First-principles data

ωB97X-D3(BJ) run on gaseous TiH3, name: titanium trihydride finished: ZPVE = 0.405 eV